Simulation summary

C22H32Te4 in P-1, triclinic was studied in r2SCAN+D3(BJ)-ATM, where its harmonic average of the effective mass of holes over crystal directions equals 1.147 m₀.

Within TASK, Zr3S2Se2Te2 in P3m1, trigonal (using the Mo3S2Se2Te2 cell parameters) is found to have a mean density of states in a window of roughly ±0.2 eV centred on EF of 0.506 states/eV per atom.

Within DFT-PBEsol, TaLi5Zn4 in P4/mmm, tetragonal is found to have a calculated band-gap energy of 0.00 eV.

Within PET-OMat-S+D3(BJ) (machine-learned potential), C2I6Se in P21/m (at 3 GPa) is found to have a volume per atom of 30.8 Å3/atom.

Within PET-OMAD-S (machine-learned potential), Pb3Si3N8 in P-6 (on the lattice of Ge3Si3N8) is found to have an elastic modulus C44 of 3.38 GPa and an isotropic Poisson ratio (VRH) of 0.431.

Within PET-MAD-S 1.6 (machine-learned potential), ordered Sn1.5Si1.5C4 in R3m, rhombohedral is found to have a volume per atom of 12.2 Å3/atom.

CsSrP in P4/nmm was studied in MACE-MPA-0 (machine-learned potential), where its ΔHf equals -0.73 eV/atom.

RbAlP in C2/m (+1.6% uniaxial strain along [010]) was studied in hybrid DFT (HSE06), where its calculated smallest direct gap equals 1.552 eV, its harmonic average of the effective mass of holes over crystal directions equals 0.461 m₀, its strain energy equals 1.355 meV/atom and its uniaxial stress (+ tensile, − compressive) equals 1.046 GPa.